DFT results

HSE06 on r2SCAN geometries run on amorphous InGaZnO4, In atom (bonded to 6 O; 2.60 Å from the defect) at interstitial H (charge +1; as a hydroxyl; nearest metals Ga at 2.5 Å, In at 2.6 Å, In at 2.8 Å, Zn at 2.8 Å and Ga at 2.8 Å) (remark: such values missed their lab check, which had only other elements; a learned potential made the glass) finished: ¹¹⁵In quadrupole coupling C_Q (eQV_zz/h) = 170 MHz